{"compound": "triclinic ordered ZnAs1.25P0.75", "space_group": "P1", "method": "r²SCAN", "average bond length from As to its 4 closest atoms [Å]": 2.410}
{"compound": "monoclinic ordered In0.25Al0.75As0.125P0.125Sb0.75", "space_group": "Cm", "method": "HSE", "average bond length from As to its 4 closest atoms [Å]": 2.575, "average bond length from P to its 4 closest atoms [Å]": 2.513}
{"compound": "monoclinic ordered Ga0.25Al0.75As0.5Sb0.5", "space_group": "Cm", "method": "HSE", "average bond length from As to its 4 closest atoms [Å]": 2.513}
{"compound": "orthorhombic Ga2AlAsP2", "space_group": "C2221", "method": "GGA-PBEsol", "average bond length from As to its 4 closest atoms [Å]": 2.438}
{"compound": "triclinic Ga6AsP4Sb", "space_group": "P1", "method": "HSE", "average bond length from As to its 4 closest atoms [Å]": 2.456}
{"compound": "monoclinic ordered MgGeP0.5SbAs0.5", "space_group": "C2", "method": "HSE", "average bond length from As to its 4 closest atoms [Å]": 2.569, "average bond length from Sb to its 4 closest atoms [Å]": 2.696}
{"compound": "monoclinic CrAsS4", "space_group": "C2/m", "method": "r2SCAN+rVV10", "average bond length from As to its 4 closest atoms [Å]": 2.188}
{"compound": "monoclinic LiH4AsCO3", "space_group": "P21/c", "method": "HSE06+D3", "average bond length from As to its 4 closest atoms [Å]": 1.747}
{"compound": "orthorhombic CaLaIr4AsP3", "space_group": "Imm2", "method": "r²SCAN", "average bond length from As to its 4 closest atoms [Å]": 2.521}
{"compound": "Al6AsP5", "space_group": "Cm", "method": "GGA-PBEsol", "average bond length from As to its 4 closest atoms [Å]": 2.440, "average bond length from P to its 4 closest atoms [Å]": 2.373}
{"compound": "monoclinic ordered In0.6Ga0.4As0.4P0.2Sb0.4", "space_group": "C2", "method": "r²SCAN", "average bond length from As to its 4 closest atoms [Å]": 2.621, "average bond length from P to its 4 closest atoms [Å]": 2.515}